According to PET-OMAD-S (machine-learned potential), tetragonal Hg2MgS2Se [I-4m2, tetragonal] has a single-crystal elastic constant C44 of 23.40 GPa, a Poisson's ratio (Hill) of 0.372, a polycrystalline P-wave velocity of 3.474 km s⁻¹, a S-wave velocity of the polycrystalline material of 1.569 km s⁻¹ and an elastic-constant Debye temperature T_D of 179.2 K. According to LDA, hexagonal S4WZr [P-6m2, hexagonal] has a single-crystal elastic constant C44 of 10.87 GPa. According to r²SCAN, tetragonal BaClSbSr [P4/mmm, tetragonal] has a single-crystal elastic constant C44 of 11.38 GPa, a Poisson's ratio (Hill) of 0.245, a polycrystalline P-wave velocity of 3.631 km s⁻¹, a S-wave velocity of the polycrystalline material of 2.110 km s⁻¹ and an elastic-constant Debye temperature T_D of 208.8 K. At the SevenNet-0 (machine-learned potential) level, trigonal AsGa6N5 [P31m, trigonal] shows a single-crystal elastic constant C44 of 43.03 GPa. Experiment gives HgTe (F-43m) a Poisson's ratio of 0.35 (290 K, Hill average from single-crystal stiffnesses) and a longitudinal speed of sound of 2.76 km/s (298 K). Experiment gives HgTe (zincblende, F-43m) a Debye temperature of 143 K (T → 0 limit, from elastic constants, ultrasonic pulse superposition). At the r2SCAN+D3(BJ) level, B1 HgTe shows a single-crystal elastic constant C44 of 16.99 GPa, a Poisson's ratio (Hill) of 0.340, a polycrystalline P-wave velocity of 2.927 km s⁻¹, a S-wave velocity of the polycrystalline material of 1.441 km s⁻¹ and an elastic-constant Debye temperature T_D of 159.1 K. At the PBEsol level, L12 Ni3Pd [Pm-3m] shows a single-crystal elastic constant C44 of 133.3 GPa, a maximum atom-resolved spin moment of 0.745 μB, a Poisson's ratio (Hill) of 0.304, a polycrystalline P-wave velocity of 5.873 km s⁻¹, a S-wave velocity of the polycrystalline material of 3.116 km s⁻¹ and an elastic-constant Debye temperature T_D of 458.8 K. At the MACE-MPA-0 (machine-learned potential) level, Ti3Ni3GeSi2 [P-6] shows a single-crystal elastic constant C44 of 119.6 GPa. At the PET-OMAD-S (machine-learned potential) level, tetragonal Al5GaN6 [P4/mmm, tetragonal] shows a single-crystal elastic constant C44 of 271.4 GPa, a Poisson's ratio (Hill) of 0.187, a polycrystalline P-wave velocity of 10.54 km s⁻¹, a S-wave velocity of the polycrystalline material of 6.539 km s⁻¹ and an elastic-constant Debye temperature T_D of 1052 K. According to r2SCAN+rVV10, rhombohedral ordered GeS0.5Se0.5 [R-3m, rhombohedral] has a single-crystal elastic constant C44 of 72.33 GPa, a Poisson's ratio (Hill) of 0.195, a polycrystalline P-wave velocity of 5.156 km s⁻¹, a S-wave velocity of the polycrystalline material of 3.175 km s⁻¹ and an elastic-constant Debye temperature T_D of 380.6 K. According to PET-OMat-S+D3(BJ) (machine-learned potential), trigonal ordered InTe0.5Se0.25S0.25 [P3m1, trigonal] has a single-crystal elastic constant C44 of 8.69 GPa and a Poisson's ratio (Hill) of 0.294. According to PBE, tetragonal Al2Bi3In [I-4m2, tetragonal] (remark: doubtful) has a single-crystal elastic constant C44 of 24.58 GPa, a Poisson's ratio (Hill) of 0.275, a polycrystalline P-wave velocity of 3.164 km s⁻¹, a S-wave velocity of the polycrystalline material of 1.763 km s⁻¹ and an elastic-constant Debye temperature T_D of 177.8 K. At the SevenNet-l3i5 (machine-learned potential) level, VMo2N3 [R32] shows a single-crystal elastic constant C44 of 91.89 GPa, a Poisson's ratio (Hill) of 0.342, a polycrystalline P-wave velocity of 7.643 km s⁻¹, a S-wave velocity of the polycrystalline material of 3.745 km s⁻¹ and an elastic-constant Debye temperature T_D of 586.3 K.